DFT results

ordered HfS0.5Te1.5 [C2/m], biaxial ε∥ = +2%, (100) plane
functional: rev-vdW-DF2
density of states within about 0.4 eV of the Fermi level: 0.236 states/eV per atom
energy relative to the unstrained cell: 5.997 meV/atom
mean in-plane stress, positive in tension: 1.656 GPa